compound, space group, method, computed band gap E_g [eV]
TiMoSi, P3m1, TPSS, 0.00